First-principles data

[SevenNet-0 (machine-learned potential)] FePd7 (space group Fm-3m): formation energy = -0.03 eV per atom
[r²SCAN] Hf3ZrO8 (space group Amm2) (remark: without LO-TO splitting): highest zone-center phonon frequency = 693 cm⁻¹
[PBEsol+DMFT] Sc3RhCo2 (space group I4/mmm), I4/mmm order with 67% unlike pairs: largest lasting moment of a d shell in the paramagnet = 0.224 μB, largest instantaneous moment of a d shell = 1.417 μB, mass enhancement of the quasiparticles = 1.387
[AM05] Sr2Bi2O2Se3 (space group C2/m), at 6 GPa: computed band gap = 0.94 eV
[r²SCAN] IrCu4Al7 (space group Cmm2), at 16 GPa: density of states within about 0.4 eV of the Fermi level = 0.273 states/eV per atom
[r²SCAN] Ba4Hf3O10 (space group I4/mmm), -1% uniaxial strain along [001]: energy relative to the unstrained cell = 1.254 meV/atom, uniaxial stress, positive in tension = -2.386 GPa
[HISS] VCo5Al2 (space group R-3m): computed band gap = 0.00 eV
[PBEsol] CsBe4As3 (space group P4/mmm): elastic constant C13 = 24.05 GPa, elastic constant C33 = 76.79 GPa, elastic constant C44 = 34.90 GPa, Poisson's ratio (Hill average) = 0.203, longitudinal speed of sound in a polycrystal = 4.694 km/s, transverse speed of sound in a polycrystal = 2.865 km/s
[r²SCAN] uranium boron carbide (space group Cmcm): volume = 11.8 Å³ per atom
[PET-OMat-S (machine-learned potential)] thallium antimony ditelluride (space group R3m): bulk modulus = 23 GPa
[PBEsol] Sr2MgS3 (space group P-3m1): bulk modulus = 60 GPa
[r2SCAN+SOC] Cs2CaCu2S4 (space group C2/m): density of states within about 0.2 eV of the Fermi level = 0.746 states/eV per atom